Simulation summary

crystal  functional  remark  area-normalized resistance [fΩ m²]  average probability of electron reflection [%]  Landauer conductance divided by cross-sectional area [×10¹⁵ S/m²]
Σ11 (110) twist grain boundary in fcc Al  PBEsol + Landauer transport  the same calculation in r2SCAN missed its lab check  0.401  36.8  0.9172